DFT results

formula	symmetry	case	expt.	functional	remark	result
TiN(001)/a-HfO2/TiN(001) (+5.2 O/nm²)	-	Hf atom (bonded to 6 O at 2.05 to 2.19 Å; 3.0 Å from the defect's centre; 2.9 Å into the amorphous HfO2 from the electrode's outer plane) at an N vacancy (in the electrode's outer plane) in a stack	-	r2SCAN ΔSCF	atoms' shifts narrowly missed their lab check; one small model of the interface; the stack has a lower, rebuilt form; atoms move off their sites; the shift's zero is unsure by a few tenths of an eV; the frozen core made Hf's shifts 21% too large in test molecules	Hf 4f BE shift (reference: mean peak position in defect-free amorphous HfO2, 3–5.5 Å from the metal) 0.24 eV
clean (110)-oriented RuAl surface	-	O atom (bonded to Al and 2 Ru of the surface) of reacted RuO4 (split into O2Ru (on Al and Ru) and 2 × O (on Al and Ru)), coverage 1.00 per nm²	-	r2SCAN ΔSCF on r2SCAN+rVV10 geometries	its lab check passed, but had no case like this; other products may be lower	O 1s XPS peak position on a Fermi-referenced binding-energy scale calibrated with one measured line 529.81 eV
initially clean Ni(100) after adsorption of 4.2 S atoms per nm²	-	reaction 1/2 S2(g) → S(surface), 0.96 nm² cell	-	r2SCAN+rVV10	this method missed its lab check	mean ΔE_rxn from zero up to this coverage -3.77 eV; coverage-averaged reaction energy, 1.0 nm⁻² → this coverage -3.77 eV
N on O's site in amorphous In-Ga-Zn oxide (In:Ga:Zn = 2:1:3)	-	at an O site originally bonded to Ga at 1.86 Å, Zn at 1.95 Å, Ga at 1.95 Å	-	HISS	a learned potential made the glass; not checked against measurements, and a related check on crystals missed; a single hole may be bound too weakly; one site in one model	U_eff -0.48 eV
diamond cubic Si	Fd-3m	vacancy of Si next to interstitial F, net spin 0 μB at charge +1 and 1 μB at charge 0	-	DFT-r2SCAN	such energies were too low in their lab check	vertical optical emission energy, conduction band to defect, charge +1 before capture 0.52 eV; optical ionization energy (vertical) for electron detrapping from charge 0 0.74 eV; E_opt (vertical), hole photoionization to the valence band from charge +1 0.25 eV
gas-phase abstraction Ru(CH2CHCHCH2)(PhEt) + Cl → Ru(cyclo[C(CHCH3)CHCHCHCHCH])(CH2CHCHCH2) + HCl	-	PhEt: ethylbenzene	-	transition-state theory with Eckart tunneling on PW6B95-D3(BJ)//ωB97X-D3(BJ)	not checked against measurements; in ωB97M-V at 300 °C it's limited by collisions, so only an upper bound; overstated, as the saddle lies below the reactants; the pair may be trapped as a complex	log₁₀ of the second-order rate constant (cm³ molecule⁻¹ s⁻¹) in the infinite-pressure limit at 100 °C -9.4; log₁₀ of the second-order rate constant (cm³ molecule⁻¹ s⁻¹) in the infinite-pressure limit at 200 °C -9.4; log₁₀ of the second-order rate constant (cm³ molecule⁻¹ s⁻¹) in the infinite-pressure limit at 300 °C -9.3; log₁₀ of the second-order rate constant (cm³ molecule⁻¹ s⁻¹) in the infinite-pressure limit at 400 °C -9.3
disilicon dinitride oxide (Si2ON2)	Cmc21, orthorhombic	tantalum dopant on a silicon site (Ta_Si)	-	DD-RSH-CAM	this charge state isn't settled	nearest-neighbour distance d_NN of Ta (neighbour: O), charge +1 1.83 Å; magnitude of the Ta displacement from its lattice site for defect charge +1 0.12 Å; nearest-neighbour distance d_NN of Ta (neighbour: O), charge 0 1.86 Å; magnitude of the Ta displacement from its lattice site for defect charge 0 0.22 Å; nearest-neighbour distance d_NN of Ta (neighbour: O), charge -1 1.90 Å; magnitude of the Ta displacement from its lattice site for defect charge -1 0.30 Å
cobalt disilicide (CoSi2)	Fm-3m, cubic	(331) face, outer planes as cut: Co/Si/Si/Co at depths of 0.0/0.3/0.9/1.2 Å	CoSi2 (Fm-3m): work function 4.4 eV	r2SCAN+rVV10//rev-vdW-DF2	not checked against measurements	work function Φ 4.64 eV
amorphous In-Ga-Zn oxide (In:Ga:Zn = 1:3:2)	-	In atom (neighbours O at 2.05, 2.10 and 2.20 Å; H at 1.79 and 1.99 Å; nearest metal Zn at 3.08 Å; 1.58 Å from the defect) at an O vacancy holding two H (charge 0; as two H on metals; the missing O was bonded to 2 In, 1 Ga and 1 Zn; nearest metals In at 1.6 Å, Ga at 1.8 Å, Zn at 2.7 Å, In at 3.3 Å and Ga at 3.8 Å)	-	HSE06 on r2SCAN geometries	such values missed their lab check, which had only other elements; a learned potential made the glass; the structure isn't a minimum in HSE06; includes a lasting rearrangement of the glass	indium-115 quadrupolar coupling C_Q -189 MHz; η (EFG) 0.54
amorphous indium gallium zinc oxide with an atomic ratio of In:Ga:Zn = 5:1:3	-	Zn atom (bonded to 4 O; 3.90 Å from the defect) at an O vacancy holding two H (charge +2; as one H on metal and a hydroxyl; the missing O was bonded to 3 In and 1 Zn; nearest metals In at 2.0 Å, In at 2.5 Å, In at 2.6 Å, Zn at 2.6 Å and In at 3.6 Å)	-	DFT-r2SCAN	such values missed their lab check; a learned potential made the glass	zinc-67 quadrupolar coupling C_Q 24.8 MHz; η (EFG) 0.87
gaseous Rh(C5Me5)(CO)2	-	name: dicarbonyl(pentamethylcyclopentadienyl)rhodium	-	ωB97X-D3(BJ)	-	Rh Hirshfeld charge 0.21 e; Hirshfeld charge on the pentamethylcyclopentadienyl ligand -0.02 e; Hirshfeld charge on each CO ligand -0.09 e
bond-breaking step that turns adsorbed COH into adsorbed CO plus hydrogen adatom on Al/Ni-terminated NiAl(110)	-	-	-	rev-vdW-DF2	not checked against measurements	ΔE_r (each adsorbed species calculated separately) -1.04 eV
InGaZnO4	P2/m	Rh on Ga's site, with its cations ordered, net spin 0 μB at charge +2 and 1 μB at charge +1	-	DD-r2SCAN	a lower electronic state was found; such values missed their lab check	reorganisation energy λ for q = +2, starting at the q = +1 equilibrium geometry 1.09 eV; mean number of phonons emitted (Huang–Rhys factor) on relaxing in charge state +2 from the charge +1 geometry 29; ħω_eff, charge state q = +2, along the +2/+1 configuration coordinate 33 meV; reorganisation energy λ for q = +1, starting at the q = +2 equilibrium geometry 1.28 eV; mean number of phonons emitted (Huang–Rhys factor) on relaxing in charge state +1 from the charge +2 geometry 32; ħω_eff, charge state q = +1, along the +2/+1 configuration coordinate 36 meV
diffusion of the Si vacancy along the (101) twin boundary in C54 TiSi2	-	with a the shortest axis and c the longest	-	DFT-PBEsol	not checked against measurements	segregation energy relative to the same defect in bulk TiSi2 (negative = favourable) -1.40 eV
B-substituted 3C-SiC (F-43m) at a doping level of 3.0×10²¹ atoms/cm³ (6.25% of Si lattice positions)	-	periodic array of neutral dopants, at the undoped r2SCAN lattice, no spin-orbit coupling	-	LAK on r2SCAN geometries	the same calculation in HSE06 missed its lab check	m_opt (pristine host, rigid-band model, equal hole density) 0.736 mₑ; unscreened Drude plasma frequency of the pure host with equivalent rigid-band hole doping 2.38 eV
a free-standing (001) film of 8 cation layers cut from monoclinic (P21/c) ZrO2	-	with 2 × (O replaced by 2 F) on each face per 27 Å² cell	-	r2SCAN+rVV10	not checked against measurements	surface energy per unit area (mean of both faces, relative to the crystal and free HF and H2O at 0 K) -0.97 J/m^2; energy with respect to the bulk monoclinic (P21/c) phase and isolated HF and H2O molecules at 0 K -203.4 meV per cation; E_sub per substitution of 2 F for one O on the pristine slab, using HF and producing H2O (negative when energetically favoured) -2.349 eV; abs(E_vac(top face) − E_vac(bottom face)) 0.00 eV; Δ(E_vac − E_VBM) relative to the bare film (bulk VBM, mean of the two faces) 1.74 eV
YMgZn	P-62m	r2SCAN structure	-	LAK + Boltzmann transport with a constant mean free path	the same calculation in r2SCAN missed its lab check; so anisotropic that a polycrystal's value can lie far from the mean	initial slope dρ_H/dB of the ordinary Hall resistivity for B ∥ a at 295 K (negative if electron-like) 1.02 ×10⁻¹⁰ m³/C; low-field ordinary R_H (295 K, H ∥ c) 7.83 ×10⁻¹⁰ m³/C; 295 K ordinary Hall coeff. (low field, avg. over directions, − for electrons, + for holes) 3.29 ×10⁻¹⁰ m³/C
isolated Cu adatom on Al(110)	-	-	-	r2SCAN+rVV10	this method missed its lab check on metal adatoms; the adatom is metastable, as it's lower once it enters or rearranges the surface	E_b of the adatom relative to the free atom (negative = bound) -4.027 eV
nitrogen substituting for oxygen in amorphous indium gallium zinc oxide (In:Ga:Zn = 1:4:1)	-	at an O site originally bonded to Ga at 1.80 Å, Ga at 1.81 Å, Ga at 2.03 Å	-	HISS	a learned potential made the glass; not checked against measurements, and a related check on crystals missed; a single hole may be bound too weakly; one site in one model; includes a lasting rearrangement of the glass	U_eff 0.18 eV
monoclinic hafnium oxide	-	interstitial molybdenum atom (Mo_i), charge +3, spin 1/2, about C1 symmetry, nucleus: Mo with 7 O at 2.03 to 2.29 Å and 1 Hf at 2.50 Å, part of the defect and with the most spin	-	DFT-HSE06	transition-metal guests' couplings missed their lab check; the orbital term is left out, and may be large	smallest-magnitude principal component of the molybdenum-95 hyperfine interaction -2.12 MHz; principal value of A(⁹⁵Mo) second largest in magnitude 53.1 MHz; largest-magnitude principal value of the ⁹⁵Mo hyperfine tensor 95.5 MHz; ⁹⁵Mo Fermi-contact coupling A_FC (core-polarization part) 14.5 MHz
water-induced Si–C bond rupture in a low-κ organosilicate modeled as a SiF3-CH3 cluster in aqueous solution	-	1 further explicit water, in pure water, associative path	-	r2SCAN-D4/SMD//B3LYP-D4	this method missed its lab check; a lower path may exist	Gibbs energy of activation at 25 °C taken as the largest increase from the reactants or any preceding minimum 165.4 kJ mol⁻¹; log10 of the Eyring rate constant per bond (s⁻¹) in pure water at 25 °C -16.2
Ta(C2H4)I4* → TaI4* + C2H4* on Al-terminated Al3Ta(110)	-	-	-	rev-vdW-DF2	this method puts whole depositions too far uphill	ΔE_r (each adsorbed species calculated separately) -0.71 eV
BH2OC(CH3)(CHC(CH3)(O)) adsorbed on Ru(0001)	-	-	-	optB88-vdW//rev-vdW-DF2	the same calculation in rev-vdW-DF2 missed its lab check on binding energies	free energy of adsorption with harmonic vibrational contributions at 200 °C and 10 Pa -1.11 eV; free energy of adsorption with harmonic vibrational contributions at 300 °C and 10 Pa -0.79 eV; free energy of adsorption with harmonic vibrational contributions at 400 °C and 10 Pa -0.48 eV
AlHf	Cmcm, orthorhombic	vacancy on the aluminum sublattice (V_Al)	-	DFT-r2SCAN	this method missed its lab check on diffusion in compounds; a lower path may exist	migration energy along the b axis 5.47 eV; total diffusion barrier along the b axis including defect formation, at stoichiometry and 300 °C 7.73 eV